{"formula": "Ga5Si", "sg": "No. 12", "xc": "DFT (r2SCAN)", "V/N [Å3/atom]": 19}
{"formula": "ZrGe2N4", "sg": "R-3", "xc": "DFT (r2SCAN)", "V/N [Å3/atom]": 14}